DFT results

1. Li and B co-doped wurtzite ZnO (8.33% and 8.33% of cation sites, respectively), relaxed lattice parameters and positions (zero stress), one Zn$_{40}$Li$_4$B$_4$O$_{48}$ SQS, no configurational averaging: HSE06 (remark: not checked against measurements) ε$_⊥$^S (static, E ⊥ c) 9.11, ε$_{zz}$ (static, z ∥ c) at constant strain 9.26
2. Mg and Hf co-doped wurtzite Al$_{0.67}$Sc$_{0.33}$N (2.08% and 2.08% of cation sites, respectively), relaxed lattice parameters and positions (zero stress), one Al$_{30}$Sc$_{16}$HfMgN$_{48}$ SQS, no configurational averaging: PBEsol ε$_⊥$^S (static, E ⊥ c) 10.06, ε$_{zz}$ (static, z ∥ c) at constant strain 14.45
3. Mg and Si co-doped wurtzite AlN (16.7% and 16.7% of cation sites, respectively), (0001) film, ε$_{xx}$ = ε$_{yy}$ = +1%, single SQS cell (Al$_{32}$Mg$_8$Si$_8$N$_{48}$): LDA (remark: not checked against measurements) ε$_⊥$^S (static, E ⊥ c) 8.61, ε$_{zz}$ (static, z ∥ c) at constant strain 9.99
4. scandium-doped wurtzite GaN (12.5% of cation sites), relaxed lattice parameters and positions (zero stress), one Ga$_{42}$Sc$_6$N$_{48}$ SQS, no configurational averaging: r2SCAN+rVV10 (remark: not checked against measurements) ε$_⊥$^S (static, E ⊥ c) 9.98, ε$_{zz}$ (static, z ∥ c) at constant strain 11.38
5. hexagonal wurtzite GaN, fully relaxed cell: PBEsol ε$_⊥$^S (static, E ⊥ c) 10.11, ε$_{zz}$ (static, z ∥ c) at constant strain 11.19
6. Li and Ti co-doped wurtzite GaN (4.17% and 8.33% of cation sites, respectively), relaxed lattice parameters and positions (zero stress), one Ga$_{42}$Ti$_4$Li$_2$N$_{48}$ SQS, no configurational averaging: HSE06 (remark: not checked against measurements) ε$_⊥$^S (static, E ⊥ c) 10.04, ε$_{zz}$ (static, z ∥ c) at constant strain 11.32
7. Mg and Zr co-doped wurtzite AlN (16.7% and 16.7% of cation sites, respectively), (0001) film, ε$_{xx}$ = ε$_{yy}$ = -3%, single SQS cell (Al$_{32}$Mg$_8$Zr$_8$N$_{48}$): PBEsol (remark: not checked against measurements) ε$_⊥$^S (static, E ⊥ c) 9.97, ε$_{zz}$ (static, z ∥ c) at constant strain 12.39
8. wurtzite AlN with B on 4.17% of the cation sites and La on 4.17% of the cation sites, stress-free, one quasi-random Al44B2La2N48 cell: LDA ε$_⊥$^S (static, E ⊥ c) 9.31, ε$_{zz}$ (static, z ∥ c) at constant strain 10.99
9. wurtzite GaN with Zn on 6.25% of the cation sites and compensating vacancies on 2.08% of the N sites, relaxed lattice parameters and positions (zero stress), one Ga$_{45}$Zn$_3$N$_{47}$ SQS, no configurational averaging: PBEsol (remark: not checked against measurements) ε$_⊥$^S (static, E ⊥ c) 10.47, ε$_{zz}$ (static, z ∥ c) at constant strain 11.39
10. ytterbium-doped wurtzite AlN (33.3% of cation sites), relaxed lattice parameters and positions (zero stress), one Al$_{32}$Yb$_{16}$N$_{48}$ SQS, no configurational averaging: PBEsol ε$_⊥$^S (static, E ⊥ c) 9.96, ε$_{zz}$ (static, z ∥ c) at constant strain 13.19
11. gadolinium-doped wurtzite GaN (8.33% of cation sites), (0001) film, ε$_{xx}$ = ε$_{yy}$ = +3%, single SQS cell (Ga$_{44}$Gd$_4$N$_{48}$): LDA (remark: not checked against measurements) ε$_⊥$^S (static, E ⊥ c) 11.44, ε$_{zz}$ (static, z ∥ c) at constant strain 12.61
12. In and Y co-doped wurtzite AlN (8.33% and 8.33% of cation sites, respectively), relaxed lattice parameters and positions (zero stress), one Al$_{40}$In$_4$Y$_4$N$_{48}$ SQS, no configurational averaging: r2SCAN+rVV10 ε$_⊥$^S (static, E ⊥ c) 8.79, ε$_{zz}$ (static, z ∥ c) at constant strain 10.44